First-principles data

| crystal | space group | case | method | remark | result |
|---|---|---|---|---|---|
| Cd₂O₄Sn | Pbam | under +1.2% shear between [001] and [010] | HSE06 | without LO-TO splitting | highest phonon wavenumber at q = 0 (without LO–TO splitting) 624 1/cm |
| Lu | P6₃/mmc | (11-20) biaxial strain, ε∥ = +3%, ε⊥ = 0 | MS2 | - | DOS near EF (about ±0.2 eV) 1.762 states/eV per atom; average vF 2.817 10⁵ m/s; strain energy per atom 21.72 meV/atom; average in-plane stress (tensile positive) 4.483 GPa |
| CLaNi₂P | Cmcm | - | optPBE-vdW | - | formation enthalpy -0.5 eV per atom |
| Al₂B₂N₅Sc | Imm2 | lattice fixed to that of GaAl₂B₂N₅ | PBEsol | - | calculated lowest direct band-gap energy E_dir 1.989 eV |
| Ca₄Cl₅P | C2/m | - | PET-OMat-S (machine-learned potential) | without LO-TO splitting | highest phonon wavenumber at q = 0 (without LO–TO splitting) 288 1/cm |
| KLaS₂ | R-3m | uniaxially strained by +3% along [1-100], zero transverse strain | SOGGA | without LO-TO splitting | highest phonon wavenumber at q = 0 (without LO–TO splitting) 231 1/cm |
| NV₂ | Pnnm | - | HSE06 | - | θD from elastic constants 762.2 K |
| Li2SrSe2 | P-3m1 | - | r²SCAN | - | mh* (harmonic average over directions) 0.563 m_0 |